First-principles data

Within r²SCAN with a full core hole, an O atom (neighbours Ga at 1.81 Å (which has 4 O), Ga at 1.84 Å (4 O), Ga at 2.04 Å (3 O); 2.94 Å from the defect) at an O vacancy (charge 0; the missing O was bonded to 4 Ga; nearest metals Ga at 1.5 Å, Ga at 2.0 Å, Ga at 2.3 Å, Ga at 2.4 Å and Ga at 3.3 Å) in In-Ga-O in the amorphous phase (In:Ga at. ratio 1:5) (1 eV broadening, energy scale calibrated to ZnO's measured peak) (remark: such values missed their lab check; a learned potential made the glass) is found to have an O K-edge absorption threshold (taken at a cross-section of 0.25 Mb) of 532.21 eV, a centroid energy of the O K-edge absorption spectrum between 528 and 548 eV of 538.70 eV, an energy of the 1st of 3 peaks in the oxygen K-edge X-ray absorption spectrum of 535.4 eV, an O K-edge XAS peak position (peak 2 of 3) of 538.8 eV and an energy of the 3rd of 3 absorption maxima at the oxygen K edge of 546.4 eV.
Within r²SCAN, Si on La's site next to Y on La's site in hexagonal La2O3 in P-3m1 (charge +1, C1 but nearly Cs symmetry, atom: the defect's Si, with 4 O as neighbours) is found to have a maximum eigenvalue of the atom's 3×3 on-site Hessian block (all other atoms frozen) of 44.3 eV/Å², a middle eigenvalue of the on-site force-constant matrix with all other atoms held fixed of 40.7 eV/Å² and a minimum principal value of the onsite force-constant tensor Φii (all other atoms clamped) of 34.5 eV/Å².
Within PBEsol ΔSCF on r²SCAN geometries, a nearest-neighbor Cl_O–Zn_Ga pair in monoclinic Ga₂O₃ (charge 0, on the O site with 3 Ga at 1.84 to 1.94 Å and the Ga site with 4 O at 1.84 to 1.87 Å, atom: Zn with 3 O at 1.86 to 1.89 Å and 1 Cl at 2.35 Å, part of the defect) (remark: such values missed their lab check, which had only other elements) is found to have a Zn 2p core-level shift with respect to Zn_Ga in the -1 charge state of 0.99 eV.
Within RPBE//rev-vdW-DF2, the reaction Al(N(CH3)3)* → Al* + N(CH3)3* on Rh(111) precovered with 9.9 AlCl per nm² (1.01 nm² cell) (remark: the surface itself rearranges; the layer rearranges into a higher form than its reference, and a lower one may exist; an adsorbed state may be short-lived; the saddle has no imaginary mode on a rigid slab) is found to have a forward barrier Ea,fwd, referenced to the adsorbed reactant of 0.52 eV.
F interstitial at the coincidence-site interface between θ-CuAl₂(001) (Al-terminated) and WC-type TaN(0001) (N-terminated) (one solute atom per 1.08 nm², matched at 3:15 surface cells, rotated by 15°, TaN strained by 0.1% and -3.7%) was studied in r²SCAN (remark: this method missed its lab check; an idealized interface, with no sites tried inside the TaN; it's nearly two separate defects in one place; the fracture surfaces are metastable; the host has moments that may be an artifact; the conductor would break within itself first), where its change in ideal work of separation per segregant atom, Rice-Wang thermodynamic model, segregant on the CuAl₂ fracture surface (negative if embrittling) equals -0.71 eV and its ΔW_sep/A, solute on the CuAl₂ fracture surface equals -0.11 J m-2.
A nearest-neighbor Zr_Al–v_Al pair in wurtzite AlN (charge +1, spin 3/2, about Cs symmetry, nucleus: Zr with 5 N at 1.96 to 2.93 Å, part of the defect, 4.45 Å from the atom with the most spin) was studied in PBEsol on HSE06 geometries (remark: the ground state is unsure; the isotropic part is numerically unsure by about 3 MHz; the isotropic part lacks core polarization), where its isotropic ⁹¹Zr HFCC equals 1.83 MHz.
A Si atom (bonded to 1 H at 1.48 Å and 4 O at 1.70 to 1.78 Å; bonded to the added H; 4.1 Å into the amorphous SiO2 from the interface) at interstitial H (charge -1; 4.5 Å into the amorphous SiO2 from the interface) in a stack of amorphous Al2O3 on amorphous SiO2 was studied in r²SCAN ΔSCF on HSE06 geometries (remark: atoms' shifts narrowly missed their lab check; one small model of the interface; the frozen core made Si's shifts 12% too large in test molecules), where its Si 2p chemical shift from the average binding energy in the bulk-like region of the amorphous SiO₂ in the absence of the defect equals -2.42 eV.
Cl diffusion along the coincidence interface of Mo(001) with TiN(001) (matched at 8:9 surface cells, rotated by 45°, TiN strained by -0.7% and -0.7%) was studied in RPBE (remark: the same calculation in r2SCAN missed its lab check; an idealized interface), where its sum of migration energy along [010] and any defect formation energy equals 2.28 eV, its sum of migration energy along [1̄00] and any defect formation energy equals 2.28 eV, its change in diffusion activation energy from bulk to boundary (direction of lowest activation energy) equals -0.72 eV and its difference between grain-boundary and bulk activation energies plus segregation energy (lowest-barrier direction) equals -3.63 eV.